DFT results

We ran r2SCAN on the (100) facet of orthorhombic ordered Hf0.5Ti0.5O2 (Pca2_1) and found that its ΔE_ads(NH3) at a metal/metalloid cation site is -1.61 eV.